DFT results

crystal	space group	method	result
Mg5Pd4Ag	P4/mmm	r2SCAN meta-GGA	unscreened free-electron (Drude) plasma energy 6.82 eV; minimum unscreened ħω_p over polarizations 6.37 eV; energy of the lowest plasmon mode 13.89 eV; plasmonic figure of merit −ε′/ε″ at 633 nm 2.1; total solar absorptance of an opaque surface 21 %; T_lum (film thickness 10 nm) 47 %
Sc5Rh3	P63/mcm	r2SCAN meta-GGA	unscreened free-electron (Drude) plasma energy 2.31 eV; minimum unscreened ħω_p over polarizations 2.15 eV; energy of the lowest plasmon mode 10.23 eV; plasmonic figure of merit −ε′/ε″ at 633 nm 0.00; total solar absorptance of an opaque surface 43 %; T_lum (film thickness 10 nm) 27 %
orthorhombic Ta2Pd8Ga intermetallic	Immm	r2SCAN meta-GGA	unscreened free-electron (Drude) plasma energy 3.14 eV; minimum unscreened ħω_p over polarizations 1.88 eV; energy of the lowest plasmon mode 22.74 eV; total solar absorptance of an opaque surface 44 %; T_lum (film thickness 10 nm) 15 %; width of the hyperbolic region 0.00 eV
tetragonal Ti3Ru2Ag intermetallic	P4/mmm	r2SCAN meta-GGA	unscreened free-electron (Drude) plasma energy 3.81 eV; minimum unscreened ħω_p over polarizations 3.27 eV; energy of the lowest plasmon mode 11.28 eV; total solar absorptance of an opaque surface 44 %; T_lum (film thickness 10 nm) 18 %; width of the hyperbolic region 0.00 eV